Calculated properties

When the 193Ir Mössbauer effect in Sn2CuIr (P-3m1) is calculated with r2SCAN meta-GGA, the quadrupole splitting (Ir) is -2.58 mm/s, the field gradient Vzz (Ir) is -16.8 ×10²¹ V/m² and the field gradient's asymmetry (Ir) is 0.00.

When the 197Au Mössbauer effect in ZnAuTi6 (Pm-3) is calculated with r2SCAN meta-GGA, the quadrupole splitting (Au) is -0.09 mm/s, the field gradient Vzz (Au) is -0.85 ×10²¹ V/m² and the field gradient's asymmetry (Au) is 0.11.

When the 193Ir Mössbauer spectrum of CaIrGe2Si (I4mm) is calculated with r2SCAN meta-GGA, the quadrupole splitting (Ir) is -0.52 mm/s, the field gradient Vzz (Ir) is -3.35 ×10²¹ V/m² and the field gradient's asymmetry (Ir) is 0.00.

We ran r2SCAN meta-GGA on the 193Ir Mössbauer effect in Ir2Mg3Sr2 (C2/m) and found that its quadrupole splitting (Ir) is 2.82 mm/s, its field gradient Vzz (Ir) is 16.0 ×10²¹ V/m² and its field gradient's asymmetry (Ir) is 0.94.